Computed values

Calculations on TiPd₅ [F4̄3m] with PET-OMat-S (machine-learned potential) yield an incompressibility of 156 GPa.

Calculations on Cs2Ge2Cl3I3 [P-4m2] with HSE06@PBE yield a calculated Eg (direct) of 1.402 eV.

Calculations on Ga₅AlAs₆ [P3m1] ((0001) plane strained biaxially by +1.2%) with GFN1-xTB (tight binding) yield a strain energy per atom of 2.382 meV atom⁻¹ and a mean biaxial stress (tension positive) of 1.365 GPa.

With PBE, we obtain for alpha-quartz SiO₂ ((0001) plane strained biaxially by -2%) a strain energy per atom of 2.925 meV atom⁻¹ and a mean biaxial stress (tension positive) of -1.874 GPa.

Calculations on Ca4Ga2Mn2O11 [P4/mmm] with PET-OMat-S (machine-learned potential) (remark: not the ground state; without LO-TO splitting) yield a top zone-centre optical mode of 876 1/cm.

Calculations on Hf₂ZrS₆ [R3̄] ((0001) in-plane biaxial strain of +2%, no out-of-plane cell relaxation) with r²SCAN yield a calculated Eg (direct) of 1.865 eV.

Calculations on Ni2GeSi [Pmc21] (+2.25% shear strain between [001] and [010]) with SevenNet-0 (machine-learned potential) yield a strain energy per atom of 1.443 meV atom⁻¹ and a shear component of the stress tensor of 1.586 GPa.

Calculations on CuAu-ordered Ga₂PAs [P4̄m2] ((100) plane strained biaxially by +1%) with PBE yield a V/N of 22.6 Å^3/atom.

Calculations on LiCuB₂C₂ [Imm2] (under uniaxial strain of +0.8% in the [001] direction) with PET-OMAD-S (machine-learned potential) yield a V/N of 8.1 Å^3/atom.

With PBEsol, we obtain for BaSrTi₂O₆ [P4mm] (under uniaxial strain of +0.8% in the [110] direction) (remark: doubtful) a maximum distance from Sr to its first-shell neighbors of 2.805 angstrom.

With PBEsol, we obtain for MgZn₂S₂Se [P3m1] (under an applied pressure of 3 GPa) a V/N of 20.5 Å^3/atom.

With PBEsol, we obtain for TiNbNO₃ [P2₁] (with the lattice vectors of ZrNbNO₃) (remark: doubtful) an effective mass of electrons of 1.85 m₀.